Calculated properties

DD-PBE0 run on an O vacancy holding one H in amorphous Ga2O3 (remark: a learned potential made the glass; not checked against measurements) finished: SD of the (+1/-1) CTL over sites = 0.31 eV, std. dev. of ε(+1/-1) across sites, each charge state taken after any hop to lower energy = 0.26 eV
HSE06 (relaxed in HSE06) run on amorphous indium gallium zinc oxide (In:Ga:Zn = 2:3:1 in atomic ratio) with interstitial hydrogen (remark: a learned potential made the glass; not checked against measurements; the RPA puts such levels lower in energy; some of its traps are shallow in r2SCAN, and may ionise in a larger cell) finished: SD of the (+1/-1) CTL over sites = 0.28 eV, std. dev. of ε(+1/-1) across sites, each charge state taken after any hop to lower energy = 0.26 eV
HISS run on V_O filled by one H in amorphous Ga-Zn-O, Ga:Zn = 1:2 (remark: a learned potential made the glass; not checked against measurements; some of its traps are shallow in r2SCAN, and may ionise in a larger cell) finished: SD of the (+1/-1) CTL over sites = 0.24 eV, std. dev. of ε(+1/-1) across sites, each charge state taken after any hop to lower energy = 0.29 eV
HISS run on O vacancy occupied by two H in amorphous In-Ga-Zn oxide with In:Ga:Zn = 1:1:4 (remark: a learned potential made the glass; not checked against measurements) finished: SD of the (+2/0) CTL over sites = 0.22 eV, std. dev. of ε(+2/0) across sites, each charge state taken after any hop to lower energy = 0.21 eV
DD-PBE0 run on N occupying the oxygen site in amorphous 5:1:3 In-Ga-Zn oxide (remark: a learned potential made the glass; not checked against measurements, and a related check on crystals missed) finished: SD of the (+1/-1) CTL over sites = 0.27 eV, standard deviation of ε(+1/-1) − E_VBM across sites = 0.24 eV
HSE06 (relaxed in HSE06) run on F on O's site in amorphous In-Zn oxide (In:Zn = 1:1) (remark: a learned potential made the glass; not checked against measurements; some sites trap no further electrons; some of its traps are shallow in r2SCAN, and may ionise in a larger cell) finished: SD of the (+1/-1) CTL over sites = 0.58 eV
HSE06 (relaxed in HSE06) run on O-site vacancy in amorphous quaternary In–Ga–Zn–O, In:Ga:Zn = 10:1:1 (remark: a learned potential made the glass; not checked against measurements; the RPA puts such levels lower in energy; leaves out sites that trap nothing; some of its traps are shallow in r2SCAN, and may ionise in a larger cell) finished: SD of the (+2/0) CTL over sites = 0.42 eV, std. dev. of ε(+2/0) across sites, each charge state taken after any hop to lower energy = 0.31 eV, standard deviation across sites of the ε(+2/0) level, with the +2 and 0 states at the same site = 0.34 eV
HISS run on F occupying the oxygen site in amorphous 3:1:2 In-Ga-Zn oxide (remark: a learned potential made the glass; not checked against measurements; some sites trap no further electrons; some of its traps are shallow in r2SCAN, and may ionise in a larger cell) finished: SD of the (+1/-1) CTL over sites = 0.38 eV